Computed values

BEEF-vdW on rev-vdW-DF2 geometries gives an ordered monolayer of the carboxylic acid C9H18O2 (R-COOH → RCOO* + H*, R = octyl, H* on a surface anion) on bare rutile TiO2(110) (remark: not checked against measurements; sensitive to the slab's thickness; a small difference, which magnifies errors) an incremental reaction energy per added molecule (2.61 → 3.49 nm⁻², negative if exothermic) of -1.6 eV.

rev-vdW-DF2 predicts that an ordered monolayer of the alcohol C10H5F17O (R-OH → RO* + ½ H2, R = 1H,1H,2H,2H-perfluorodecyl) on bare Cu(100) substrate (remark: not checked against measurements; a small difference, which magnifies errors) has an incremental reaction energy per added molecule (2.25 → 2.63 nm⁻², negative if exothermic) of -1.1 eV and an incremental reaction energy per added molecule (2.63 → 3.16 nm⁻², negative if exothermic) of -0.9 eV.

rev-vdW-DF2 predicts that an ordered monolayer of the sulfonic acid C4H10O3S (R-SO3H → RSO3* + ½ H2, R = butyl) on bare Rh(111) substrate (remark: not checked against measurements; a small difference, which magnifies errors) has an incremental reaction energy per added molecule (3.22 → 4.02 nm⁻², negative if exothermic) of -1.3 eV and an incremental reaction energy per added molecule (4.02 → 4.60 nm⁻², negative if exothermic) of -1.5 eV.

BEEF-vdW on rev-vdW-DF2 geometries predicts that an ordered monolayer of the amine C12H27N (R-NH2 → RNH2*, R = dodecyl) on bare Ir(111) (remark: not checked against measurements; a thicker slab probably binds a little more strongly; a small difference, which magnifies errors) has an incremental reaction energy per added molecule (3.93 → 4.49 nm⁻², negative if exothermic) of -1.0 eV and an incremental reaction energy per added molecule (4.49 → 5.24 nm⁻², negative if exothermic) of -1.6 eV.